Computed values

Ba1 Ca3 N2 Sb2 Zn2 (Pm) by HSE06 → formation energy from the elements -0.8 eV per atom
Co4 Ir2 Ta1 V3 (Amm2) by SCAN+rVV10 (remark: doubtful: it includes the strain energy of another functional's geometry) → formation energy from the elements -0.3 eV per atom
PdCuGa (I4mm) by BEEF-vdW (remark: doubtful: it includes the strain energy of another functional's geometry) → formation energy from the elements -0.3 eV per atom
ordered W0.5Mo0.5Ru3 (P-3m1) by HSE06 (remark: doubtful: it includes the strain energy of another functional's geometry) → formation energy from the elements -0.1 eV per atom